{"compound": "Co3Si2", "space_group": "P-6m2", "system": "on the lattice of Ru3Si2", "method": "WC", "electronic DOS in a window of about ±0.2 eV centered on the Fermi energy [states/eV per atom]": 1.313, "spin polarization around the Fermi energy [%]": -60.72, "largest local spin magnetic moment μ_spin [μ_B]": 1.313}
{"compound": "Fe₂Pd₃Ag₃", "space_group": "#99", "method": "LAK", "electronic DOS in a window of about ±0.2 eV centered on the Fermi energy [states/eV per atom]": 0.775, "spin polarization around the Fermi energy [%]": -67.57, "largest local spin magnetic moment μ_spin [μ_B]": 3.493}